First-principles data

According to r2SCAN+rVV10//rev-vdW-DF2, the reaction Ru(C6H6)(tmm)(g) + 10 HCHO(g) → Ru(s) + 5 C2H2(g) + 10 CO(g) + 11 H2(g) (tmm: trimethylenemethane) (remark: this method missed its lab check, putting depositions too far uphill) has a ΔEel for the reaction of 15.53 eV, a reaction free energy at 200 °C with each gas at 1 bar of 3.30 eV, a reaction free energy at 300 °C with each gas at 1 bar of 1.24 eV and a reaction free energy at 400 °C with each gas at 1 bar of -0.84 eV.
At the HSE06 level, Pd at the Ti position (PdTi) in rutile (TiO2) (charge -1, spin 1/2, about D2h symmetry, nucleus: O with 2 Ti at 1.88 to 1.97 Å and 1 Pd at 2.02 Å, 2.02 Å from the atom with the most spin, mean of 4 alike) shows a ¹⁷O A-tensor eigenvalue of smallest magnitude of -13.7 MHz, a ¹⁷O HFC principal value Aii (second largest in magnitude) of -14.0 MHz, a largest-magnitude principal value of the ¹⁷O hyperfine tensor of -19.8 MHz and a core-polarisation term of the isotropic ¹⁷O HFCC of 0.80 MHz.
According to r2SCAN, C substituted for Si in the Σ5 (CSL) (210)[001] symmetric tilt grain boundary of Si (diamond structure) (substituting at Si site lying 1.9 Å from the boundary plane, total charge 0, one solute atom per 0.99 nm²) (remark: not checked against measurements) has a solute segregation energy, referenced to a substitutional site in bulk Si (negative values favour segregation) of -0.23 eV.
At the r2SCAN level, C in place of Si close to the boundary between the SiO2 film and the 4H-SiC(11-20) substrate (0.6 Å into the amorphous SiO2 from interface 2, at a site bonded to 1 C + 3 O, Fermi level at the VBM of 4H-SiC, against graphite and Si) (remark: one site in one model; involves a charge that breaks a bond of the interface's own; its depth differs with its charge; not checked against measurements) shows a formation energy of the -2 charge state of 9.87 eV.
At the rev-vdW-DF2 level, CHCF2(ads) → CCF2(ads) + H(ads) on the Ir(100) surface (remark: not checked against measurements) shows an energy change of the surface reaction, each species adsorbed on its own of -0.29 eV.
According to binary-encounter-Bethe (BEB) theory on G0W0 levels//ωB97X-D3(BJ), gaseous SiMe3(OH) (name: hydroxytrimethylsilane) (remark: not checked against measurements) has a k_ion (Maxwellian electrons, kBT = 2 eV) of 2.2e-16 m³/s, a k_ion (Maxwellian electrons, kBT = 3 eV) of 2.2e-15 m³/s, a k_ion (Maxwellian electrons, kBT = 5 eV) of 1.7e-14 m³/s and a k_ion (Maxwellian electrons, kBT = 10 eV) of 9.7e-14 m³/s.
At the r2SCAN+rVV10 level, an isolated slab with 8 metal-atom layers built from bulk P42/nmc HfO2 in the (112) orientation (indices w.r.t. 3.6×3.6×5.2 Å cell, O swapped for 2 F on both sides, 3× per side per 36 Å²) (remark: not checked against measurements; it may have no barrier to the lower form; only metastable) shows an effective CN in cation plane 1, counted from the surface of higher vacuum energy of 5.9, an effective CN in cation plane 2, counted from the surface of higher vacuum energy of 6.8, an effective CN in cation plane 3, counted from the surface of higher vacuum energy of 7.2, an effective CN in cation plane 4, counted from the surface of higher vacuum energy of 6.5, an effective CN in cation plane 5, counted from the surface of higher vacuum energy of 6.8 and an effective CN in cation plane 6, counted from the surface of higher vacuum energy of 7.2.
According to DD-PBE0, V_OH defect (one H inside an O vacancy) in a-In-Ga-Mg-O with In:Ga:Mg = 1:1:1 (no. of sampled sites that can trap electrons: 12, Fermi level position: CBM) (remark: a learned potential made the glass; not checked against measurements) has a fraction of sites with stable charge state -1 of 83 % and a fraction of sites with stable charge state +1 of 17 %.
At the r2SCAN+rVV10//rev-vdW-DF2 level, atomic Al adsorbed on Al/Rh-terminated RhAl(110) precovered with 4.0 Cl per nm² (slab area 1.01 × 10⁻¹⁴ cm² per cell) (remark: the same calculation in rev-vdW-DF2 missed its lab check on clean surfaces; the layer rearranges into a higher form than its reference, and a lower one may exist; an adsorbed state may be short-lived) shows a formation energy, Al(s) reference of 0.04 eV and a ΔE_ads relative to the clean surface (positive = weaker adsorption) of 0.59 eV.
According to HSE06, an O vacancy near the interface of orthorhombic HfO2(100) on amorphous SiO2 (1.8 Å into the orthorhombic HfO2 from interface 2, at a site bonded to 3 Hf) (remark: one site in one model) has a total spin magnetic moment (q = +2) of 0.00 Bohr magnetons and a minimum Hf–Hf distance across the vacancy (q = +2) of 3.66 angstrom.
At the r2SCAN on r2SCAN+rVV10 geometries level, a C atom (bonded to 2 H, N and C) of intact adsorbed HNEtMe on pristine TiN(100) (adsorbate coverage of 0.86 per nm²) shows a net Bader charge of the carbon atom in the ground state of 0.34 e.
According to ωB97X-D3(BJ), the transition state of the gas-phase reaction Hf(CH3O)(MeCp)2(CH3) + cyclo[CH2SiH2CH2SiH2] → Hf(CH2SiH2CH2SiH2(cyclo[CHCHCHCHC(CH3)]))(CH3O)(MeCp)(CH3) (singlet path; second reactant: a molecular model of a carbosilane ring of two Si; surface modeled: a low-k organosilicate) (remark: another of the model's groups binds in the highest saddle, which may lie too low) has an absolute value of the imaginary frequency of 195 cm⁻¹, a hafnium–silicon interatomic distance for the additional bond joining the reactants of 2.98 angstrom, a Mayer bond order of the additional Hf–Si bond between the two reactants of 0.26, a hafnium–hydrogen interatomic distance for the additional bond joining the reactants of 2.17 angstrom, a Mayer bond order of the additional Hf–H bond between the two reactants of 0.20 and a carbon–silicon interatomic distance for the additional bond joining the reactants of 2.52 angstrom.
According to ωB97X-D3(BJ), the gas-phase metathesis Si(CH3)3(N(CH3)2) + SiCl(CH3)3 → SiCl(CH3)2(N(CH3)2) + Si(CH3)4 has a length of the newly formed Si–Cl bond in the first product of 2.09 angstrom, a Si–Cl Mayer bond order in the first product (new bond) of 1.10, a Si Hirshfeld charge (first product) of 0.40 e, a distance between the newly bonded Si and C atoms in the second product of 1.88 angstrom, a Mayer bond index for the Si-C bond formed in the second product of 1.12 and a Hirshfeld charge of the silicon atom in the second product of 0.39 e.
At the HSE06-D3(BJ)//r2SCAN+rVV10 with a CCSD(T) cluster correction level, the etch step (*C)3CH + HF(g) → (*C)3CF + H2(g) (HF replacing H) on diamond(111) bearing one H atom on each of its top C atoms (simulation box with 0.88 nm² in-plane area) (remark: r2SCAN+rVV10 missed its lab check on barriers) shows a forward barrier from the adsorbed state of 4.14 eV, a transition state energy ETS referenced to the free reactants of 4.06 eV, a reverse activation energy relative to the adsorbed products of 3.30 eV and an effective barrier (largest energy rise from an earlier to a later state along the pathway, including desorption) of 4.14 eV.
At the PBEsol on HSE06 geometries level, a defect pair of Si at the Hf position and an interstitial H atom (Si_Hf–H_i) in HfZrO4 (Pc) (polar orthorhombic phase, Hf and Zr in alternate (001) planes, charge 0, spin 1/2, about C1 symmetry, nucleus: Hf with 7 O at 2.09 to 2.28 Å, 3.17 Å from the atom with the most spin) (remark: this charge is never the stable one; the isotropic part lacks core polarization) shows a ¹⁷⁷Hf Fermi contact hyperfine interaction of 5.23 MHz and a ¹⁷⁷Hf dipolar HFC A_dip (A∥ = A_iso + 2A_dip) of 0.57 MHz.
According to HSE06, As on N's site next to P on N's site in wurtzite GaN (P63mc) (charge +1, spin 1/2, about C1 symmetry, nucleus: Ga with 2 N at 1.87 Å, 1 P at 2.23 Å and 1 As at 2.30 Å, 2.3 Å from the atom with the most spin) (remark: the isotropic part lacks core polarization) has a ⁶⁹Ga A-tensor eigenvalue of least magnitude of -2.45 MHz, a gallium-69 hyperfine parameter along the principal axis of second-strongest coupling of -84.0 MHz and a ⁶⁹Ga A-tensor eigenvalue of largest magnitude of -88.2 MHz.
At the HISS level, an interstitial H atom (H_i) in hexagonal BN (spin state with total moment 1 μB for defect charge 0 and 0 μB for defect charge -1) (remark: one charge is never the lowest (negative U); the carrier moves to other atoms on the way, and a lower barrier may exist; such barriers missed their lab check, and real ones can be far lower) shows a non-radiative hole-capture barrier by Marcus theory, starting from charge state -1 of 0.59 eV.
According to ωB97X-D3(BJ), gaseous CoCp(CO)(NMe3) (name: carbonyl(cyclopentadienyl)(trimethylamine)cobalt) (remark: a ground state's spin is unsure) has a Hirshfeld charge q(Co) of 0.09 e, a Hirshfeld (stockholder) charge of coordinated cyclopentadienyl of -0.22 e, a Hirshfeld charge on the CO ligand of -0.07 e, a trimethylamine ligand Hirshfeld charge of 0.21 e, a Hirshfeld spin population on the Co atom of 1.85 and a Hirshfeld spin density on the cyclopentadienyl ligand of 0.16.
At the HSE06 level, Ni at the Ge position (NiGe) in argutite (GeO2) (charge -1, spin 1/2, about D2h symmetry, nucleus: O with 2 Ge at 1.85 to 1.88 Å and 1 Ni at 1.88 Å, 1.88 Å from the atom with the most spin, mean of 4 alike) shows a ¹⁷O A-tensor eigenvalue of smallest magnitude of -10.7 MHz, a ¹⁷O HFC principal value Aii (second largest in magnitude) of -13.4 MHz, a largest-magnitude principal value of the ¹⁷O hyperfine tensor of -13.6 MHz and a core-polarisation term of the isotropic ¹⁷O HFCC of -2.18 MHz.
At the LAK on r2SCAN geometries level, a Zn atom (bonded to 4 O; 3.65 Å from the defect) at an O vacancy (charge +2; the missing O was bonded to 2 Ga and 1 Zn; nearest metals Zn at 2.1 Å, Ga at 2.3 Å, Ga at 2.9 Å, Ga at 3.0 Å and Zn at 3.7 Å) in amorphous oxide with a metal composition of In:Ga:Zn = 1:2:1 (remark: such values missed their lab check; a learned potential made the glass) shows a C_Q (e²qQ/h) of ⁶⁷Zn of -23.3 MHz.
According to rev-vdW-DF2, an ordered monolayer of the amine C4H11N (R-NH2 → RNH2*, R = butyl) on bare CoSi2(111), ending in a Si-Co-Si trilayer (coverage 5.47 molecules nm⁻², 2 per surface cell) (remark: not checked against measurements) has a bare-surface work function Φ0 of 5.31 eV.
At the r2SCAN+rVV10 level, the band of the antisymmetric N-C stretch of CH3 bonded to N (mixed with the rock of CH3 bonded to N; the lower in wavenumber of 2 such; one mode per cell) at the reacting site after the step O-H* + HfCp(NMe2)3 → O-Hf(C5H5)(NMe2)2* + HNMe2 on alpha-cristobalite SiO2 (101) surface carrying 4.9 × 10¹⁴ single silanols/cm² (computational cell 1.6 nm² in area) (remark: not checked against measurements; the product may have lower forms) shows a surface-normal component of the infrared intensity per cell of 6.2 km/mol.
According to HSE06 on r2SCAN geometries, a Ga atom (neighbours O at 1.86, 1.88, 1.88 and 1.90 Å; nearest metal Ga at 2.89 Å; 4.12 Å from the defect) at an O vacancy with one H 2.1 Å away (charge 0; as H on metal; the missing O was bonded to 2 Ga; the metals nearest to the vacant site are Ga at 1.2 Å, Ga at 2.2 Å, Ga at 3.2 Å, Ga at 3.5 Å and Ga at 3.5 Å) in non-crystalline Ga2O3 (remark: not checked against measurements; a learned potential made the glass; this method's Ga and In couplings were 30 to 70% too small in two measured radicals; the isotropic part lacks core polarization; this form is never the stable one in HSE06) has a ⁶⁹Ga Fermi-contact hyperfine constant of 86.0 MHz, a smallest-magnitude principal component of the ⁶⁹Ga HFC tensor of 83.0 MHz, a ⁶⁹Ga HFC tensor principal value of intermediate magnitude of 83.0 MHz and a largest-magnitude principal component of the gallium-69 hyperfine interaction of 91.0 MHz.
At the optB86b-vdW level, WSSe bilayer undergoing AbA BcB → AbA CaC interlayer sliding, layers Se-W-S (lower) and S-W-Se (upper) counted from the bottom (compressed along the stacking direction at 4 GPa, stacking written bottom first, anions in caps) (remark: the same calculation in r2SCAN+rVV10 missed its lab check; sensitive to the choice of valence shells) shows a Frenkel–Kontorova width of a shear-type domain wall of 2.64 nm.